1. Nb2TaZrN4 (P4/mmm, No. 123): SevenNet-0 (machine-learned potential) elastic tensor component C44 9.57 GPa, Poisson's ratio from the Hill-averaged bulk and shear moduli 0.422
2. In4TeSe2S (P3m1, No. 156): SevenNet-l3i5+D3(BJ) (machine-learned potential) elastic tensor component C44 7.02 GPa, Poisson's ratio from the Hill-averaged bulk and shear moduli 0.336
3. HfGaN2F (P-6m2, No. 187): PET-MAD-S 1.6 (machine-learned potential) elastic tensor component C44 10.13 GPa, Poisson's ratio from the Hill-averaged bulk and shear moduli 0.400
4. CrTa2C2 (R-3m, No. 166): PET-OMat-S (machine-learned potential) elastic tensor component C44 122.7 GPa, Poisson's ratio from the Hill-averaged bulk and shear moduli 0.264, longitudinal wave velocity of the polycrystalline aggregate 5.692 km/s, vt (polycrystal) 3.222 km/s, Debye temperature (elastic) 467.4 K
5. ordered In0.5Ga0.5Sb (P3m1, No. 156): PBE (remark: doubtful) elastic tensor component C44 18.58 GPa, Poisson's ratio from the Hill-averaged bulk and shear moduli 0.260, Vickers hardness HV from an empirical formula 3.412 GPa, longitudinal wave velocity of the polycrystalline aggregate 3.613 km/s, vt (polycrystal) 2.056 km/s, Debye temperature (elastic) 211.6 K
6. Al6NP2As3 (P3m1, No. 156): MACE-MPA-0 (machine-learned potential) elastic tensor component C44 34.92 GPa, Poisson's ratio from the Hill-averaged bulk and shear moduli 0.354, Vickers hardness HV from an empirical formula 4.171 GPa, longitudinal wave velocity of the polycrystalline aggregate 6.226 km/s, vt (polycrystal) 2.962 km/s, Debye temperature (elastic) 363.4 K
7. ZnHgSTe (R3m, No. 160): PET-OMat-S (machine-learned potential) elastic tensor component C44 16.01 GPa
8. Ti3SnSe8 (P-4, No. 81): PET-MAD-S 1.6 (machine-learned potential) elastic tensor component C44 12.94 GPa